Computed values

At the r2SCAN+U, quasi-harmonic to first order level, olivine lithium nickel phosphate shows a mean linear thermal expansion at 300 K by r2SCAN+U of 13.4 10⁻⁶/K, a mean linear thermal expansion from 300 to 1000 K by r2SCAN+U of 15.5 10⁻⁶/K, a mean Grüneisen parameter at 300 K by r2SCAN+U of 1.50 and a thermal pressure coefficient at 300 K by r2SCAN+U of 4.25 MPa/K.